Calculated properties

formula, theory, remark, result
Al0.6Hf0.18Ti0.14La0.08Ox glass, r²SCAN+rVV10, a learned potential made the glass, density 4.932 g/cm³; Young's modulus 134.750 GPa; mean coordination of the cations 5.262; mean bond length 1.969 Å; formation energy -3.385 eV/atom
Si0.68P0.2K0.12Ox glass, r²SCAN+rVV10, a learned potential made the glass, density 2.32 g/cm³